compound & case & functional & remark & Pd–H bond length [Å] & d$_{min}$(Pd–Pd) [Å] & d$_{max}$(Pd–Pd) [Å] \\
\hline
clean Pd(111) & surface Pd atom (bonded to H and 9 Pd; 0.1 Å above the adsorbate-free surface's top heavy atom; one of 2 alike) beside reacted SiHCl3 (split into Cl3Si (on Pd) and H (on Pd)), coverage 0.95 × 10¹⁴ cm⁻² & r2SCAN+rVV10 & other products may be lower & 1.77 & 2.72 & 2.80 \\